## KP4N7 (space group Pmn21)
r²SCAN results
formation energy: -0.64 eV/atom

## tetragonal Pr2FeAl4Si2 (space group #139)
LDA results
formation energy: -0.54 eV/atom

## PdPS (space group C2/c)
r2SCAN+rVV10 results
formation energy: -0.51 eV/atom

## orthorhombic Ra2ScGaO5 (space group #63)
r²SCAN results
formation energy: -2.95 eV/atom

## cubic Hf2RePd (space group #225)
r2SCAN+rVV10 results
formation energy: -0.56 eV/atom

## tetragonal KAlS2 (space group #140)
r²SCAN results
formation energy: -1.48 eV/atom

## orthorhombic TlBiO2Cl2 (space group #51)
optB86b-vdW results
formation energy: -1.05 eV/atom

## tetragonal GdCoC (space group #131)
r²SCAN results
formation energy: -0.29 eV/atom

## Al2GeS4 (space group I4)
r2SCAN+rVV10 results
formation energy: -0.88 eV/atom

## Na3ErCl6 (space group P-3c1)
r²SCAN results
formation energy: -2.31 eV/atom

## cubic Nb3Ru (space group #223)
r²SCAN results
formation energy: -0.24 eV/atom

## tetragonal ThNCl (thorium nitride chloride) (space group #129)
HSE results
formation energy: -2.28 eV/atom

## HoSbTe (space group Cmcm)
GGA-PBE results
formation energy: -0.97 eV/atom

## C15 HfW2 (space group #227)
GGA-PBE results
formation energy: -0.17 eV/atom

## YZr4Si3 (space group Cmcm)
r²SCAN results
formation energy: -0.82 eV/atom

## cubic BaFeO3 (space group #221)
r2SCAN+U results
formation energy: -2.16 eV/atom

## BaYBi (space group I4/mmm)
GGA-PBE results
formation energy: -0.73 eV/atom

## trigonal YCuTe2 (space group #156)
r²SCAN results
formation energy: -1.06 eV/atom

## corundum-type diindium trioxide (space group #167)
r²SCAN results
formation energy: -1.83 eV/atom
experiment: formation enthalpy = -925.92 kJ/mol (α, 298 K)

## monoclinic LuNi3Ru3P4 (space group #6)
GGA-PBEsol results
formation energy: -0.83 eV/atom

## tetragonal NpPo2 (space group #129)
r²SCAN results
formation energy: -0.97 eV/atom

## triclinic Ca3Pb2Bi2O12 (space group #1)
r2SCAN+rVV10 results
formation energy: -1.76 eV/atom

## Mg2Ir5B2As (space group P4/mbm)
r²SCAN results
formation energy: -0.46 eV/atom

## LaRhSi2 (space group Cmcm)
r2SCAN+rVV10 results
formation energy: -1.00 eV/atom